First-principles data

crystal  space group  case  method  remark  result
Ca₈NiAu₂  C2/m, no. 12  197Au nuclear gamma resonance (NGR) spectrum  DFT (r2SCAN)  -  quadrupole splitting (Au) -1.56 mm/s; field gradient Vzz (Au) -14.2 ×10²¹ V/m²; field gradient's asymmetry (Au) 0.48
NZP-type calcium titanium phosphate  -  temperature: 300 K  DFT (r2SCAN)  -  lattice thermal conductivity (a) 1.9 W/(m K); lattice thermal conductivity (b) 1.9 W/(m K); lattice thermal conductivity (c) 1.7 W/(m K)
PbSb₂Te₄  R3̄m, no. 166  -  r2SCAN + SOC  The undoped crystal's own electrons and holes change the coefficient by 10 μV/K or more up to 10¹⁸ per cm³ at 300 K, up to 10¹⁹ at 600 K and up to 10²⁰ at 900 K, and the second set's often at heavier doping and lower temperature too. Those values hang on the gap, and on giving electrons and holes the same relaxation time. r2SCAN can close a real gap. HSE06 gives these bands a gap of 0.12 eV  undoped Seebeck coefficient with scattering by density of states (300 K) -10 μV/K; undoped Seebeck coefficient with scattering by density of states (600 K) -14 μV/K; undoped Seebeck coefficient with scattering by density of states (900 K) -17 μV/K
Mn₃SnN antiperovskite  -  -  r2SCAN + SOC  -  magnetic anisotropy constant -1.00 MJ/m³
Ba₂SrB₆O₁₂  R3̄c, no. 167  temperature: 300 K  DFT (r2SCAN)  -  lattice thermal conductivity (a) 2.2 W/(m K); lattice thermal conductivity (b) 2.2 W/(m K); lattice thermal conductivity (c) 2.0 W/(m K)
ZnIrTeO₆  P3̄1c, no. 163  -  DFT (r2SCAN)  -  quadrupole coupling size (Ir) 481 MHz; highest NQR line (Ir) 252 MHz
P3121 GeO2(10-11) on I23 Bi12GeO20(100)  -  -  r2SCAN+rVV10 with HSE06 band edges  this method missed its lab check  conduction offset (film less substrate) 0.41 eV
silicon carbide  P6₃mc, no. 186  holes  HSE06 + SOC  -  Seebeck coefficient at 300 K (doping 1e+18 per cm³) 600 μV/K; Seebeck coefficient at 300 K (doping 1e+19 per cm³) 402 μV/K; Seebeck coefficient at 300 K (doping 1e+20 per cm³) 210 μV/K; Seebeck coefficient at 300 K (doping 1e+21 per cm³) 65 μV/K
Ni₂RuPt₃  Cmmm, no. 65  -  DFT (r2SCAN)  -  field gradient's asymmetry (Ru) 0.43
Li₃AgNp₂Se₆  C2/m, no. 12  -  DFT (r2SCAN)  -  mean Bader basin volume (Li) 4.1 Å³; mean Bader basin volume (Ag) 20.4 Å³; mean Bader basin volume (Np) 19.9 Å³; mean Bader basin volume (Se) 34.0 Å³
Bi₄MgO₈  P1̄, no. 2  -  DFT (r2SCAN)  -  hole polaron mass 2.9 m_e
1L-GaS/1L-PbBi₂Te₄  -  -  HSE06 with a spin-orbit shift  -  calculated lower sheet's gap 0.449 eV; calculated upper sheet's gap 3.297 eV
YMn₂Se₄  Cmcm, no. 63  -  r2SCAN + SOC  -  orbital moments (spins along a, Mn) 0.016 μB; orbital moments (spins along c, Mn) 0.016 μB
gadolinium titanate  C2/m, no. 12  -  r2SCAN + SOC  -  magnetic anisotropy constant 0.28 MJ/m³; magnetic anisotropy energy 0.14 meV per magnetic atom
Sr₂LaMg₂In₂  R3̄m, no. 166  -  DFT (r2SCAN)  -  field gradient Vzz (In) 9.34 ×10²¹ V/m²; field gradient's asymmetry (In) 0.00; quadrupole coupling size (In) 174 MHz; highest NQR line (In) 29.1 MHz
I4/mcm CuAl2(101) on Pm-3m Ca3BiN(100)  -  -  r2SCAN+rVV10 with HSE06 band edges  this method failed a lab check: a barrier's change between two metals on one substrate  hole barrier -0.02 eV
Zr₃IrPtAuZn₃  P6̄, no. 174  197Au nuclear gamma resonance (NGR) spectrum  DFT (r2SCAN)  -  quadrupole splitting (Au) 2.22 mm/s; field gradient Vzz (Au) 20.9 ×10²¹ V/m²; field gradient's asymmetry (Au) 0.00
Na₄Ti₅O₁₂  C2/m, no. 12  holes  HSE06 + SOC  -  highest power factor over relaxation time (600 K) 20 ×10¹⁰ W/(m K² s); highest power factor over relaxation time (900 K) 28 ×10¹⁰ W/(m K² s)
LaIrZn11  C2/m  193Ir Mössbauer spectrum  DFT (r2SCAN)  -  quadrupole splitting (Ir) -0.58 mm/s; field gradient Vzz (Ir) -3.77 ×10²¹ V/m²; field gradient's asymmetry (Ir) 0.20
Mg2Ir3Si  R-3m  -  DFT (r2SCAN)  -  quadrupole coupling size (Ir) 589 MHz; highest NQR line (Ir) 295 MHz
C₈H₆CdCl₂N₄  Cmcm, no. 63  -  r2SCAN + SOC  -  undoped conductivity over relaxation time (900 K) 1.3e-05 ×10¹⁸ per Ω m s
zinc selenide  R3m, no. 160  -  DFT (r2SCAN)  -  hole polaron mass 1.1 m_e
Lu₂Ru₀.₇₅Sn₁.₂₅O₇  Fd3̄m, no. 227  substitutionally disordered alloy  DFT (r2SCAN)  -  net spin moment 0.00 μB/atom
Ti₄AuSnC₂  P6̄m2, no. 187  -  DFT (r2SCAN)  -  field gradient Vzz (C) 0.13 ×10²¹ V/m²
Ca₄IrO₆  R3̄c, no. 167  -  DFT (r2SCAN)  -  Curie temperature 41 K; mean field temperature 53 K; Curie Weiss temperature 53 K; magnon bandwidth 48 meV; spin wave stiffness 143 meV Å²; exchange stiffness 0.41 pJ/m
Sc₃IrAu₂  P4/mmm, no. 123  193Ir nuclear gamma resonance (NGR) spectrum  DFT (r2SCAN)  -  quadrupole splitting (Ir) -0.61 mm/s; field gradient Vzz (Ir) -3.95 ×10²¹ V/m²; field gradient's asymmetry (Ir) 0.00
Ni₂AuSe₄  P1̄, no. 2  -  DFT (r2SCAN)  -  quadrupole coupling size (Au) 370 MHz; highest NQR line (Au) 188 MHz
1L-PbI₂/1L-HfNBr  -  -  HSE06 with a spin-orbit shift  -  calculated lower sheet's gap 2.972 eV; calculated upper sheet's gap 2.450 eV
Ge₃As₂Te₆  R3̄m, no. 166  -  r2SCAN + SOC  The undoped crystal's own electrons and holes change the coefficient by 10 μV/K or more up to 10¹⁸ per cm³ at 300 K, up to 10¹⁹ at 600 K and up to 10²⁰ at 900 K, and the second set's often at heavier doping and lower temperature too. Those values hang on the gap, and on giving electrons and holes the same relaxation time. r2SCAN usually makes a gap too narrow  undoped conductivity over relaxation time (300 K) 0.22 ×10¹⁸ per Ω m s; undoped conductivity over relaxation time (600 K) 2.7 ×10¹⁸ per Ω m s; undoped conductivity over relaxation time (900 K) 8.7 ×10¹⁸ per Ω m s
Fe₅O₈  C2/m, no. 12  -  DFT (r2SCAN)  -  Curie Weiss temperature -1210 K
NbWRhIr  I4̄m2, no. 119  193Ir nuclear gamma resonance (NGR) spectrum  DFT (r2SCAN)  -  quadrupole splitting (Ir) -0.12 mm/s; field gradient Vzz (Ir) -0.76 ×10²¹ V/m²; field gradient's asymmetry (Ir) 0.00
ScMn₂Si₂  I4/mmm, no. 139  -  DFT (r2SCAN)  -  lowest plasmon 17.31 eV; width of hyperbolic range 0.00 eV